Crystal  Symmetry  Case  Method  Remark  Result
CaCu7O12  Im-3  neutral H interstitial, 40-atom cell  MS-B86bl  -  N(E) within ~0.4 eV of E_F 0.367 states/eV per atom
tetragonal V3Cr  P4/mmm  Mn_{Cr} center, 1 in 8  HSE06  -  N(E) within ~0.4 eV of E_F 0.956 states/eV per atom
monoclinic Zr3Ga3Al  C2/m  -  r2SCAN  -  N(E) within ~0.4 eV of E_F 0.462 states/eV per atom
Hf4ZnC2Sb  P-6m2  neutral Hf vacancy (site 1 of 2), 32-atom cell  r2SCAN  -  N(E) within ~0.4 eV of E_F 0.431 states/eV per atom
monoclinic Sn2GeSi2  C2/m  In_{Ge} center, 1 in 6  PBEsol  -  N(E) within ~0.4 eV of E_F 0.173 states/eV per atom
cubic MgRh2Si  Fm-3m  -  LDA  -  N(E) within ~0.4 eV of E_F 0.383 states/eV per atom
tetragonal Ca2Rh  I4/mcm  neutral V_{Ca} center, 24-atom cell  PBEsol  -  N(E) within ~0.4 eV of E_F 0.626 states/eV per atom
ZrGe  Pnma  Ta substituting for Zr, 1 in 16  PBEsol  doubtful: the average over energy may be far from the value at the Fermi level itself, and can even change the other way  N(E) within ~0.4 eV of E_F 0.320 states/eV per atom
rhombohedral BaPd2Bi3  R-3m  -  HISS  -  N(E) within ~0.4 eV of E_F 0.289 states/eV per atom
tetragonal TiCu2Sb  P4/mmm  Ge_{Sb} center, 1 in 8  r2SCAN+D3(BJ)  -  N(E) within ~0.4 eV of E_F 0.443 states/eV per atom
monoclinic Co5Ni2Al5  C2  neutral Co_{Ni} center, 36-atom cell  r2SCAN  -  N(E) within ~0.4 eV of E_F 0.687 states/eV per atom; near-E_F spin polarization -54.23 %; net μ_spin per cell 24.03 Bohr magnetons; maximum site-projected spin moment 1.808 Bohr magnetons
tetragonal Hf2PdCu  P4/mmm  -  GAM  -  N(E) within ~0.4 eV of E_F 0.972 states/eV per atom
Ag5Cu4  P-3m1  neutral N interstitial, 36-atom cell  r2SCAN+D3(BJ)  -  N(E) within ~0.4 eV of E_F 0.265 states/eV per atom
cubic TaMo15  Pm-3m  Nb_{Mo} center (site 2 of 4), 1 in 30  r2SCAN  -  N(E) within ~0.4 eV of E_F 0.523 states/eV per atom
orthorhombic NbCoP  Pnma  -  MS-PBEl  -  N(E) within ~0.4 eV of E_F 0.689 states/eV per atom
monoclinic Ti2NbRu6Al3  C2/m  neutral Ti_{Ru} center (next to 4 Al, 1 Nb and 3 Ti), 24-atom cell  PBEsol  -  N(E) within ~0.4 eV of E_F 0.522 states/eV per atom
tetragonal W2Ir9Ni  P4/mmm  neutral V_{W} center, 48-atom cell  HSE06  -  N(E) within ~0.4 eV of E_F 0.548 states/eV per atom
Ag7Al  P-1  -  LDA  -  N(E) within ~0.4 eV of E_F 0.274 states/eV per atom
tetragonal Fe4Pt5Ni4  I4/m  -  r2SCAN  -  N(E) within ~0.4 eV of E_F 0.657 states/eV per atom; near-E_F spin polarization -57.22 %; maximum site-projected spin moment 3.343 Bohr magnetons
tetragonal Sc9ZrAl2  P4/mmm  In_{Al} center, 1 in 4  BEEF-vdW  -  N(E) within ~0.4 eV of E_F 1.352 states/eV per atom
trigonal Y2ZrRh3  P-3m1  Sr_{Y} center, 1 in 12  LDA  -  N(E) within ~0.4 eV of E_F 0.604 states/eV per atom
Pt4SSe7  P3m1  neutral H interstitial, 36-atom cell  HSE06+D3(BJ)  -  N(E) within ~0.4 eV of E_F 0.116 states/eV per atom
hexagonal Zr5Pb3Se  P6_3/mcm  neutral Zr_{Pb} center, 36-atom cell  r2SCAN+SOC  -  N(E) within ~0.4 eV of E_F 0.536 states/eV per atom
cubic palladium diselenide  -  Y_{Pd} center, 1 in 8  r2SCAN  -  N(E) within ~0.4 eV of E_F 0.543 states/eV per atom